DFT-PBEsol predicts that LaBiAl2O6 (No. 125) has an average electron effective mass of 0.59 m₀.
DFT-PBE gives MgZn2O3 (No. 186) (remark: doubtful: the differences between the cells may be largely numerical noise or rounding) an average electron effective mass of 0.22 m₀.
PBE+D3(BJ) gives InAlN2 (No. 31) (biaxially strained by -1.5% in the (001) plane) an average electron effective mass of 0.18 m₀.
PBE+D3(BJ) predicts that Bi3SbS6 (No. 166) has an average electron effective mass of 0.19 m₀.
DFT-PBE predicts that cesium silver antimony iodide double perovskite has an average electron effective mass of 0.19 m₀.
DFT-PBE predicts that rutile germanium dioxide (biaxially strained by -0.5% in the (001) plane) has an average electron effective mass of 0.23 m₀.
optB88-vdW predicts that YScGaN3 (No. 156) has an average electron effective mass of 0.39 m₀.
DFT-PBEsol gives Cs3Rb2Br2I3 (No. 139) (uniaxial strain ε = +2.4% along [001]) an average electron effective mass of 0.36 m₀.
DFT-PBEsol predicts that zinc blende boron phosphide has an average electron effective mass of 0.31 m₀. Measurements on it find an electron mass of 0.67 m_e (zincblende, 300 K).
DFT-PBE gives MgZnSn2O6 (No. 146) an average electron effective mass of 0.24 m₀.
DFT-PBEsol gives cesium thallium trichloride (No. 225) (uniaxial strain ε = +1% along [110]) (remark: doubtful) an average electron effective mass of 0.25 m₀.
DFT-PBEsol gives double perovskite MgPb2TeO6 (No. 225) an average electron effective mass of 0.47 m₀.